HSE06 on r²SCAN geometries run on GaN (hexagonal, P63mc) with 2.78% F occupancy on the N site (1.2×10²¹ cm⁻³), neutral dopants repeated periodically, r2SCAN lattice constants of the undoped host, site symmetry m (Cs), SOC neglected (remark: not checked against measurements; another form is close in energy, and other methods may prefer it) finished: calculated energy gap between the highest occupied and lowest unoccupied bands of the doped cell on the k-point mesh = 1.994 eV